Calculated properties

With PBEsol, we obtain for Li2FeCuO4 (I-4m2, No. 119) an electronic DOS in a window of about ±0.2 eV centered on the Fermi energy of 0.564 states/eV per atom, a degree of spin polarisation around EF of -27.40 % and a maximum local spin moment of 2.791 μB.
With PBEsol, we obtain for a two-dimensional (2D) nanosheet of Sn2CO2 a softest optical mode frequency at q = 0 (negative if unstable) of 107.4 cm⁻¹.